| crystal | case | functional | remark | result |
|---|---|---|---|---|
| aqueous cleavage of the B-O bond of B(OH)2-OSi(OH)3 (a cluster model of borosilicate glass) by water (helped by ethylenediamine) | microsolvated by 3 extra waters, 1 mol/L etchant, associative route | PBE0-D3(BJ)/SMD//B3LYP-D4 | this method missed its lab check | Gibbs energy barrier at 25 °C (largest rise from the reactants or any minimum reached first) 45.1 kJ/mol; log10 of the Eyring rate per bond in s⁻¹ (25 °C, 1 mol/L of etchant) 4.9 |
| the aqueous cleavage of the Si-Si bond of Si(SiH3)2(OH)-SiH3 (a cluster model of silicon) by F⁻ | 4 further explicit waters, etchant at 1 mol/L, associative path | PBE0-D3(BJ)/SMD//B3LYP-D4 | this method missed its lab check | Gibbs energy barrier at 25 °C (largest rise from the reactants or any minimum reached first) 73.9 kJ/mol; log10 of the Eyring rate per bond in s⁻¹ (25 °C, 1 mol/L of etchant) -0.2 |
| Si-O bond breaking by H3PO4(aq) plus H3O⁺(aq) in SiO2 modeled as a Si(OH)2F-OSi(OH)3 cluster | 3 more waters included explicitly, 1 mol dm⁻³ etchant with its components already associated, proceeds associatively | ωB97M-V/SMD//B3LYP-D4 | this method missed its lab check | Gibbs energy barrier at 25 °C (largest rise from the reactants or any minimum reached first) 55.3 kJ/mol; log10 of the Eyring rate per bond in s⁻¹ (25 °C, 1 mol/L of preassociated etchant) 3.1 |
| the aqueous cleavage of the Ga-N bond of Ga(OH)2(H2O)-NHGa(OH)2(H2O) (a cluster model of GaN) by HCl | 3 further explicit waters, etchant at 1 mol/L, its parts already together, a path on which the metal first binds the new group | LC-ωPBE-D3(BJ)/SMD//B3LYP-D4 | this method missed its lab check; the metal has fewer neighbors than in many solids, so may react far more easily than its film; the metal may hold too few waters; ωB97M-V's barriers on metals are below measured ones; forms with a further bridge, which can be much lower, were left out | Gibbs energy barrier at 25 °C (largest rise from the reactants or any minimum reached first) 62.3 kJ/mol; log10 of the Eyring rate per bond in s⁻¹ (25 °C, 1 mol/L of preassociated etchant) 1.9 |
| B–O bond cleavage in B(OH)2-OSi(OH)3 (a borosilicate glass cluster model) by NH2O⁻ in aqueous solution | microsolvated by 3 extra waters, 1 mol/L etchant, associative route | ωB97M-V/C-PCM//B3LYP-D4 | this method missed its lab check | Gibbs energy barrier at 25 °C (largest rise from the reactants or any minimum reached first) 47.2 kJ/mol; log10 of the Eyring rate per bond in s⁻¹ (25 °C, 1 mol/L of etchant) 4.5 |
| Si(GeH3)(SiH3)(OH)-H + HF2⁻ (aqueous Si-H cleavage, SiGe cluster model) | microsolvated by 3 extra waters, 1 mol/L etchant, associative route | LC-ωPBE-D3(BJ)/SMD//B3LYP-D4 | this method missed its lab check | Gibbs energy barrier at 25 °C (largest rise from the reactants or any minimum reached first) 61.0 kJ/mol; log10 of the Eyring rate per bond in s⁻¹ (25 °C, 1 mol/L of etchant) 2.1 |
| scission of the Si-N bond of Si(OH)3-NHSiH3 (a Si3N4 model cluster) by NH2O⁻ in aqueous solution | microsolvated by 3 extra waters, 1 mol/L etchant, associative route | ωB97M-V/C-PCM//B3LYP-D4 | this method missed its lab check; ωB97M-V's Si-N barriers are far below those from measured etch rates | Gibbs energy barrier at 25 °C (largest rise from the reactants or any minimum reached first) 60.3 kJ/mol; log10 of the Eyring rate per bond in s⁻¹ (25 °C, 1 mol/L of etchant) 2.2 |
| HF-facilitated reaction of water with Si(SiH3)F2-SiH3 (a silicon cluster model) that breaks the Si–Si bond in aqueous solution | 3 additional explicit waters, etchant concentration 1 mol/L, associative mechanism, alternative to the lowest-energy path located | LC-ωPBE-D3(BJ)/SMD//B3LYP-D4 | this method missed its lab check | Gibbs energy barrier at 25 °C (largest rise from the reactants or any minimum reached first) 116.0 kJ/mol |
| Si–N bond cleavage by OH⁻ at Si(OH)2-NH in the Si(OH)2NH(SiH2NH)2 ring (silicon nitride cluster model) in aqueous solution | microsolvated by 3 extra waters, 1 mol/L etchant, associative route | LC-ωPBE-D3(BJ)/SMD//B3LYP-D4 | this method missed its lab check; ωB97M-V's Si-N barriers are far below those from measured etch rates | Gibbs energy barrier at 25 °C (largest rise from the reactants or any minimum reached first) 56.2 kJ/mol; log10 of the Eyring rate per bond in s⁻¹ (25 °C, 1 mol/L of etchant) 2.9 |
| Si-O scission by HF2⁻(aq) in Si(OH)3-OZr(OH)3 (Zr silicate cluster) | microsolvated by 3 extra waters, 1 mol/L etchant, associative route | ωB97M-V/SMD//B3LYP-D4 | this method missed its lab check; the metal has fewer neighbors than in many solids, so may react far more easily than its film; the metal may hold too few waters; forms with a further bridge, which can be much lower, were left out | Gibbs energy barrier at 25 °C (largest rise from the reactants or any minimum reached first) 45.8 kJ/mol; log10 of the Eyring rate per bond in s⁻¹ (25 °C, 1 mol/L of etchant) 4.8 |
| germanium–hydrogen bond cleavage in Ge(OH)3-H by HF under aqueous conditions | 3 additional explicit waters, etchant concentration 1 mol/L, associative mechanism, alternative to the lowest-energy path located | ωB97M-V/SMD//B3LYP-D4 | this method missed its lab check; ωB97M-V's barriers for Ge and SiGe are far above those from measured etch rates | Gibbs energy barrier at 25 °C (largest rise from the reactants or any minimum reached first) 128.1 kJ/mol |
| aqueous Si(OH)3-C(SiH3)3 + F⁻ reaction (Si-C cleavage, SiC or SiCO cluster model) | 3 additional explicit waters, etchant concentration 1 mol/L, associative mechanism, alternative to the lowest-energy path located | ωB97M-V/C-PCM//B3LYP-D4 | this method missed its lab check | Gibbs energy barrier at 25 °C (largest rise from the reactants or any minimum reached first) 74.8 kJ/mol |
| HCl-induced splitting of the Si–N bond in a water-solvated silicon nitride cluster (Si(NH2)2F-NHSiH3) | 3 more waters included explicitly, 1 mol dm⁻³ etchant with its components already associated, proceeds associatively | ωB97M-V/C-PCM//B3LYP-D4 | this method missed its lab check; probably overstates the barrier, as another protonated group would leave first; ωB97M-V's Si-N barriers are far below those from measured etch rates | Gibbs energy barrier at 25 °C (largest rise from the reactants or any minimum reached first, even off the path) 114.6 kJ/mol; log10 of the Eyring rate per bond in s⁻¹ (25 °C, 1 mol/L of preassociated etchant) -7.3 |
| the aqueous cleavage of the Si-Cl bond of Si(SiH3)3-Cl (a cluster model of silicon after a halogen's etch) by F⁻ | 2 further explicit waters, etchant at 1 mol/L, associative path | r2SCAN-D4/SMD//B3LYP-D4 | this method missed its lab check; rough, as its top isn't a saddle | Gibbs energy barrier at 25 °C (largest rise from the reactants or any minimum reached first) 41.3 kJ/mol; log10 of the Eyring rate per bond in s⁻¹ (25 °C, 1 mol/L of etchant) 5.6 |
| aqueous cleavage of the Si-H bond of Si(SiH3)(PH2)(OH)-H (a cluster model of silicon with phosphorus) by HF | microsolvated by 3 extra waters, 1 mol/L etchant, associative route | PBE0-D3(BJ)/SMD//B3LYP-D4 | this method missed its lab check | Gibbs energy barrier at 25 °C (largest rise from the reactants or any minimum reached first) 57.5 kJ/mol; log10 of the Eyring rate per bond in s⁻¹ (25 °C, 1 mol/L of etchant) 2.7 |
| reaction in which Br2 in water oxidizes the germanium–sulfur bond of the GeS2 model cluster GeH2(OH)-SGeH3 | pathway other than the lowest located, oxidation via two or more elementary steps, 3 additional waters treated explicitly, 1 molar etchant | ωB97M-V/SMD//B3LYP-D4 | this method missed its lab check; rough, as a constrained structure stands in for a saddle; the vibrations don't confirm a saddle | Gibbs energy barrier at 25 °C (largest rise from the reactants or any minimum reached first) 31.2 kJ/mol |